Calculated properties

[r²SCAN+rVV10] clean bixbyite In2O3(111) surface, surface In atom (bonded to 5 O, and to Cl of the adsorbate; 1.1 Å below the adsorbate-free surface's top heavy atom; one of 3 alike) beside reacted HfCl4 (split into Cl3Hf (on In and O) and Cl (on In)), adsorbate coverage of 0.56 per nm² (remark: other products may be lower): smallest bonded In–O distance = 2.09 Å, largest bond length d(In–O) = 2.27 Å, bond length between surface In and adsorbate Cl = 2.61 Å